rev-vdW-DF2 run on AlH(N(CH3)2)2 adsorbed on Al-terminated Al3Ta(110) finished: Al-H bond length of the adsorbed species = 1.76 Å
rev-vdW-DF2 run on AlH[CH3C(NCH3)2] adsorbate on the (0001) facet of Co, Me-amd: N,N'-dimethylacetamidinate finished: Al-H bond length of the adsorbed species = 1.91 Å
rev-vdW-DF2 run on AlH(EtCp) adsorbed on Al/Ir-terminated IrAl(110) finished: Al-H bond length of the adsorbed species = 1.60 Å
rev-vdW-DF2 run on AlH(N(CH3)2) on the Al-termination of RuAl(100) finished: Al-H bond length of the adsorbed species = 1.75 Å